First-principles data

1. β-Li3PO4 (Pmn21), Mn on Li's site, site 4b at 0.25 0.33 0.5: r2SCAN with HSE06 band edges (remark: further charges may be stable) (+2/+1) double donor level above the valence band 1.18 eV, (+2/+1) double donor level below the conduction band 6.83 eV, (+1/-1) transition level above the valence band 6.09 eV, (+1/-1) transition level below the conduction band 1.92 eV, (-1/-2) double acceptor level above the valence band 7.59 eV, (-1/-2) double acceptor level below the conduction band 0.42 eV
2. Bi6RuO12(1-10) slab (P-1), Bi termination above O: r²SCAN γ_surf 0.29 J m⁻²
3. CdZn3Se4 (P-4m2), Zn on Cd's site, in the growth that favours it most: r2SCAN+rVV10 with HSE06 band edges formation energy with the Fermi level at midgap -0.02 eV
4. cesium hexachloroiridate(IV) (Cs2IrCl6) (Fm-3m), (110) facet, 2 Cl termination above Cs2IrCl2: r2SCAN+rVV10 γ_surf 0.23 J m⁻²
5. La4N2Se2S(20-1) slab (C2/m), half a layer of S termination above La: r²SCAN change in distance of the outermost S atoms from the slab midplane on relaxation -0.05 Å
6. TiSnO4 (Cm), Sn vacancy, site 2a at 0.68 0 0.65, in the growth that favours it most: r2SCAN with HSE06 band edges formation energy with the Fermi level at midgap 4.34 eV
7. beta-gallium oxide, H–O defect pair (H_i–O_i): HSE (remark: the host may rearrange around H_i–O_i(0)) metastable (+1/0) donor level above the valence band 3.11 eV, metastable (+1/0) donor level below the conduction band 1.07 eV, metastable (0/-1) acceptor level above the valence band 2.00 eV, metastable (0/-1) acceptor level below the conduction band 2.19 eV
8. niobium nitride (NbN) (Fm-3m), isolated In solute atom: r²SCAN (remark: it replaces Nb; with a chemical potential of -0.69 eV for the replaced atom) heat of solution ΔH_sol from the pure element 2.09 eV
9. titanium dioxide (TiO2) (P42/mnm), migration of the Ge interstitial, rutile, charge state +4: r²SCAN (remark: The test that the top is a first-order saddle didn't settle) migration barrier height along [0 0 1] 0.26 eV, activation barrier for 3D migration (upper bound) 1.02 eV
10. HoFe4Al8(110) slab (I4/mmm), 2 Fe termination above 2 Al: r²SCAN work function 4.04 eV
11. Bi2W2O9 (Pbcn), Co dopant on a W site: HSE (+2/+1) double donor level above the valence band 0.56 eV, (+2/+1) double donor level below the conduction band 3.01 eV, (+1/-3) transition level above the valence band 1.21 eV, (+1/-3) transition level below the conduction band 2.36 eV, (-3/-4) transition level above the valence band 2.07 eV, (-3/-4) transition level below the conduction band 1.50 eV
12. paracostibite cobalt antimony sulfide, Cl dopant on a S site, in the growth that favours it most: r2SCAN with HSE06 band edges (remark: further charges may be stable) formation energy with the Fermi level at midgap 1.53 eV